[PET-MAD-S 1.6 (machine-learned potential)] TiAuAlGa (Pmmm): energy of mixing from TiAuAl2 and TiAuGa2 in the P4/mmm structure = 0.013 meV/atom